First-principles data

HSE06 run on Si2N2O in Cmc21, Al on Si's site next to Al on Si's site, charge 0, spin 1, about C1 symmetry, nucleus: N with 2 Si at 1.76 to 1.77 Å and 1 Al at 1.89 Å, 2.91 Å from the atom with the most spin finished: p-orbital spin population in the atom's PAW sphere = 0.474 electrons
DD-RSH-CAM run on alpha-TeO2 in P4_12_12, no. 92, Er on the Te site (remark: the host's gap may be too wide; this method missed its lab check; 4f levels left out) finished: (2+/3+) charge transition level above the VBM = 0.57 eV, (2+/3+) charge transition level below the CBM = 4.40 eV, (−/2+) charge transition level above the VBM = 1.43 eV, (−/2+) charge transition level below the CBM = 3.54 eV
rev-vdW-DF2 run on the reaction SiCl2I* → SiCl2* + I* on Si-terminated HfSi(210) (axes b < c < a) (remark: not checked against measurements) finished: reaction energy E_rxn, non-interacting separate adsorbates = -0.22 eV
G0W0@ωB97X-D3(BJ)//ωB97X-D3(BJ) run on gaseous SiMe(NEt2), name: (diethylamido)(methyl)silicon finished: binding energy of the occupied level numbered 1 from the HOMO, degenerate sets counted once = 8.1 eV, binding energy of the occupied level numbered 2 from the HOMO, degenerate sets counted once = 9.2 eV, binding energy of the occupied level numbered 3 from the HOMO, degenerate sets counted once = 11.4 eV, binding energy of the occupied level numbered 4 from the HOMO, degenerate sets counted once = 12.5 eV, binding energy of the occupied level numbered 5 from the HOMO, degenerate sets counted once = 12.7 eV, binding energy of the occupied level numbered 6 from the HOMO, degenerate sets counted once = 13.3 eV
RPBE run on fcc Rh Σ5 (001) twist grain boundary containing Cr, one solute atom per 0.72 nm² (remark: only its sign in r2SCAN was checked against measurements) finished: ΔW_sep per solute atom (Rice-Wang), solute at the most stable site of either fracture surface, negative for embrittlement = -0.14 eV
r2SCAN on r2SCAN+rVV10 geometries run on α-cristobalite SiO2(101) with 4.9 Cl per nm², Cl atom (in CH3AlCl; bonded to Al) of reacted AlMe2Cl (split into CH3AlCl2 (with Cl from the slab, on Cl) and CH3 (on Si)), coverage 0.61 per nm² (remark: other products may be lower) finished: Cl Bader charge (ground state) = -0.81 e, final-state partial charge on Cl from Bader analysis, including the charge of the core hole = 0.03 e, Bader electrons gained by the adsorbate upon core-hole creation (overestimates the charge transfer) = 0.12
r2SCAN-D4//ωB97X-D3(BJ) run on exit-channel complex of the gas-phase SiHCl3 + Ga(CH3)3 → SiHCl2CH3 + Ga(CH3)2Cl ligand exchange, singlet (remark: not checked against measurements) finished: H_rel (298 K, separated reactants as zero) = -101.9 kJ/mol
transition-state theory on r2SCAN on r2SCAN+rVV10 geometries run on amorphous Zr2Al2O7 network, one Kr atom (remark: not checked against measurements; a learned potential made the glass; uncertain by an order of magnitude or more; a real film may be far more permeable; in some cells the gas only turns or shifts at the saddle, or a lower path may be missing, or what the saddle joins is unconfirmed, or the barrier is only a lower bound for its path) finished: log₁₀[P/(mol m⁻¹ s⁻¹ Pa⁻¹)] for the dilute gas at 25 °C, 5-cell median = -127.4, log₁₀[P/(mol m⁻¹ s⁻¹ Pa⁻¹)] for the dilute gas at 200 °C, 5-cell median = -85.7, log₁₀[P/(mol m⁻¹ s⁻¹ Pa⁻¹)] for the dilute gas at 400 °C, 5-cell median = -64.6
r2SCAN run on amorphous multicomponent oxide with In, Ga and Zn cations in a mole ratio of 4:1:1, O atom (bonded to 3 In; 3.78 Å from the defect) at interstitial H (charge -1; as H on metal; nearest metals Ga at 1.6 Å, In at 2.8 Å, In at 3.1 Å, In at 3.3 Å and Ga at 3.3 Å) (remark: such values missed their lab check; a learned potential made the glass; usually not the lowest form at this charge) finished: ¹⁷O NMR quadrupolar coupling parameter C_Q = -2.29 MHz, asymmetry η_Q of the quadrupole coupling tensor = 0.82
HSE06 on r2SCAN geometries run on amorphous In-Zn oxide (In:Zn = 1:1), In atom (neighbours O at 2.05, 2.11, 2.12, 2.22 and 2.41 Å; nearest metal Zn at 3.01 Å; 2.38 Å from the defect) at interstitial H (charge +1; as a hydroxyl; nearest metals In at 2.4 Å, Zn at 2.4 Å, In at 2.7 Å, Zn at 2.7 Å and In at 2.7 Å) (remark: such values missed their lab check, which had only other elements; a learned potential made the glass) finished: ¹¹⁵In nuclear quadrupole coupling constant (C_Q) = -282 MHz, asymmetry η_Q of the quadrupole coupling tensor = 0.74
r2SCAN run on gallium zinc oxide (amorphous, 1 Ga per 2 Zn), Zn atom (bonded to 4 O; 2.56 Å from the defect) at interstitial H (charge -1; as a hydroxyl; nearest metals Zn at 2.4 Å, Zn at 2.6 Å, Zn at 2.6 Å, Zn at 2.6 Å and Zn at 2.7 Å) (remark: such values missed their lab check; a learned potential made the glass; metals trap two of the electrons, and in HSE06 such forms are almost never as stable as charge +1; includes a lasting rearrangement of the glass; the sign means little, as η is near 1) finished: ⁶⁷Zn quadrupole coupling constant (C_Q) = -24.9 MHz, asymmetry η_Q of the quadrupole coupling tensor = 0.93
PBE0-D3(BJ)//ωB97X-D3(BJ) run on gas-phase abstraction MoO2(acac)2 + OH → MoO2(CH3C(O)CHC(CH2)O)(acac) + H2O, acac: acetylacetonate (remark: the same calculation in ωB97M-V missed its lab check on transition metals' reaction enthalpies) finished: ΔH_r(T = 298 K) = -104.4 kJ/mol
DD-PBE0 run on interstitial H in amorphous In-Sc oxide (In:Sc = 5:1) (remark: a learned potential made the glass; not checked against measurements) finished: standard deviation over sites of the lowest single-hop barrier for proton transfer to another O, charge +1 = 0.26 eV
PBEsol ΔSCF on r2SCAN+rVV10 geometries run on hydroxylated hexagonal La2O3(0001) (10.0 OH/nm²), I atom (in H2ISi; bonded to Si) of reacted SiH2I2 (split into H2ISi (on O) and I (on La)), coverage 0.83 per nm² (remark: its lab check passed, but had no case like this; one of several forms of this termination; the surface is metastable, as it has a lower form; other products may be lower; a little less sure, as it converged slowly) finished: I 3d5/2 core ionization energy (relative to the vacuum level of the surface with no adsorbate, calibrated using one experimental peak) = 623.87 eV
DD-PBE0 on HSE06 geometries run on wurtzite GaN in P63mc, Fe on Ga's site next to Li on Ga's site, charge +1, spin 3, about Cs symmetry, nucleus: Ga with 4 N at 1.93 to 1.96 Å, 3.2 Å from the atom with the most spin, mean of 2 alike, the higher in isotropic coupling's size of 2 such (remark: may be spin-contaminated; the isotropic part lacks core polarization) finished: isotropic hf interaction constant a of ⁶⁹Ga = 12.8 MHz, dipolar hyperfine coupling T(⁶⁹Ga) (A∥ = A_iso + 2T) = 1.57 MHz
DD-PBE0 on HSE06 geometries run on 4H-SiC in P6_3mc, no. 186, C–F defect pair (C(Si)–F(C)), 4H polytype, charge +2, spin 1/2, on the hexagonal site of Si and the quasi-cubic site of C, about Cs symmetry, nucleus: C with 1 C at 1.57 Å and 3 Si at 1.92 to 1.97 Å, 1.57 Å from the atom with the most spin finished: isotropic ¹³C hyperfine coupling constant = -20.9 MHz, anisotropic ¹³C HFC A_aniso (A∥ = A_iso + 2A_aniso) = -0.90 MHz, Voronoi spin population of the atom = 0.007 electrons
rev-vdW-DF2 run on substitutional P at the Si site 3.4 Å below the Si/Ti-terminated TiSi(210) surface, axes b < c < a (remark: this method missed its lab check on pure metals) finished: substitutional incorporation energy (P source: gaseous PH3 minus 3/2 H2, Si sink: crystalline Si) = -0.92 eV, energy change on moving the impurity to this site from an equivalent site 5.0 Å below the surface = -0.07 eV
r2SCAN molecular dynamics run on WSe2, Se recoil, 2H polytype, bonded to 3 W, 150-atom cell at 0 K, at r2SCAN+rVV10's lattice, kicked about 3° off [0001], 47° from pointing at a bonded neighbour, on a line that passes 0.2 Å from the Se atom 3.3 Å ahead, one trajectory after a recoil of 42.8 eV finished: kinetic energy of the primary knock-on atom at 697.29 fs = 0.45 eV, kinetic energy of the primary knock-on atom at 1044.54 fs = 0.89 eV, kinetic energy of the primary knock-on atom at 1557.76 fs = 1.23 eV
RPBE on r2SCAN geometries run on Ti-site Bi in amorphous TiN, mean over sites (remark: not checked against measurements; a learned potential made the glass) finished: substitution energy relative to bulk Bi and bulk Ti = 5.47 eV
BEEF-vdW on rev-vdW-DF2 geometries run on adsorbate-free Ti(0001) surface, ordered monolayer of the amine C8H19N (R-NH2 → RNH2*, R = octyl), 4.49 molecules per nm², 1 per cell (remark: not checked against measurements; r2SCAN+rVV10's magnetism here may be an artefact; without spin, though the layer may be magnetic) finished: grafting energy per molecule from the vapour onto the ungrafted surface (favourable when negative) = -1.38 eV
harmonic transition-state theory on r2SCAN+rVV10//rev-vdW-DF2 run on reaction Si2H6* → 2 SiH3* on Ni-terminated δ-Ni2Si(100) (axes b < a < c) precovered with 5.7 Cl per nm², 1.05 nm² cell (remark: the same calculation in rev-vdW-DF2 missed its lab check on clean surfaces' barriers; a lower path, on which other bonds change too, may exist) finished: log10 of the site-normalized backward rate constant in s⁻¹ at unit coverages, 300 °C = -7.0, log₁₀ of the reaction probability per gas-surface collision at 300 °C, without blocking by the layer = 0.0
r2SCAN run on Au at the Ru(0001)/O-terminated α-quartz SiO2(0001) coincidence interface, most stable site, one solute atom per 0.82 nm², matched at 13:4 surface cells, rotated by 13.9°, SiO2 strained by -0.9% and -0.9% (remark: an idealized interface, with no sites tried inside the SiO2) finished: distance from the Au solute to the nearest Ru atom = 2.71 angstrom, distance from the Au solute to the nearest O atom = 2.84 angstrom, distance from the Au solute to the nearest Si atom = 3.51 angstrom, net Bader charge of the Au solute = -0.26 e, atomic volume of the Au solute (Voronoi) = 16.2 Å3
PBEsol ΔSCF on r2SCAN+rVV10 geometries run on clean Cu2O(111) slab, O atom (in C11H19O2; bonded to C, and to Cu of the surface; one of 2 alike) of reacted 2,2,6,6-tetramethyl-3,5-heptanedione (enol) (split into C11H19O2 (on Cu) and H (on O)), coverage 0.81 per nm² (remark: not checked against measurements; another termination may be more stable; the surface is metastable, as it has a lower form; includes a rearrangement of the slab; other products may be lower; less sure, as electrons probably drifted into a level that the hole pulls down) finished: core-level O 1s binding-energy shift (relative to O bonded to C in gaseous Hthd) = -0.17 eV
PBE0-D3(BJ)//ωB97X-D3(BJ) run on the product complex of the gas-phase protolysis Rh(CH2CHCH2)(CO)2 + PH3 → Rh(PH2)(CO)2 + CH3CHCH2, singlet (remark: not checked against measurements) finished: H_rel (298 K, separated reactants as zero) = -44.7 kJ/mol
HSE06 run on cubic diamond (C), B interstitial, net spin 0 μB at charge -1 and 1 μB at charge -2, in a metastable form at charge -1 (remark: the same atoms are lower as another defect; such energies were too low in their lab check) finished: vertical absorption energy for exciting an electron from the defect at charge -2 to the conduction band = 0.61 eV, photon energy of vertical emission on hole capture at charge -2, if radiative = 4.68 eV, Franck-Condon photoionization energy for hole release from charge -1 = 5.26 eV
HSE06 run on Mg3CdTe4 in P-43m, In on Cd's site, an ordered alloy (remark: a charge may not be stable; this method missed its lab check on levels) finished: PL FWHM (300 K, hole capture, initial charge 0) = 0.38 eV
PBEsol on r2SCAN geometries run on NiSi2 in Fm-3m, dissolved Pt, rich limits set by the pure elements or spontaneous vacancies, ignoring other compounds (remark: not checked against measurements) finished: activation energy for interstitial diffusion at equilibrium under Ni-rich conditions, referenced to the most stable site = 4.70 eV, activation energy for interstitial diffusion at equilibrium under Si-rich conditions, referenced to the most stable site = 4.28 eV
HSE06-D3//r2SCAN+rVV10 run on MeOH adsorbed on hydroxylated α-Al2O3(1-102), with 4.1 terminal OH and 4.1 bridging OH per nm², coverage 0.82 per nm², intact (remark: not checked against measurements) finished: adsorption energy E_ads (negative = exothermic) = -1.76 eV
r2SCAN+rVV10 run on bare (110) facet of IrO2, etch step *Ir + *OH + HCl(g) → *Ir-Cl + H2O(g) (HCl turning OH into H2O; once the site has reacted with 1 HCl), 1.20 nm² cell (remark: not checked against measurements; other bonds change too) finished: most favorable ΔE_r among the sites examined, with reactants and products both at infinite separation = -0.24 eV
rev-vdW-DF2 run on the reaction Ru(C2H4)Cl3* → RuCl3* + C2H4* on Al/Ru-terminated RuAl(110) (remark: this method puts whole depositions too far uphill) finished: reaction energy E_rxn, non-interacting separate adsorbates = 0.14 eV
r2SCAN run on ZrN in Fm-3m, in compression along [110], other stresses relaxed (remark: past the first instability in r2SCAN) finished: smallest zirconium–nitrogen separation at maximum stress between atoms that were neighbours at zero strain = 2.27 angstrom, d_max(Zr–N) at peak stress over pairs that are neighbors at zero strain = 2.35 angstrom
transition-state theory on rev-vdW-DF2//r2SCAN+rVV10 run on TiN(111), with a full layer of NH in the places of the next N, reaction N-TiF3* + NH3 → N-TiF2(NH2)* + HF (co-reactant's ligand exchange; following N-H* + TiF4 → N-TiF3* + HF; the grafted Ti is bonded to one N of the surface), 0.93 nm² cell (remark: r2SCAN+rVV10 missed its lab check on barriers; the products lie above the transition state) finished: log10 of the rate constant in s⁻¹ from the adsorbed state at 300 °C = 3.5, log10 of the rate constant in s⁻¹ from the adsorbed state at 400 °C = 4.9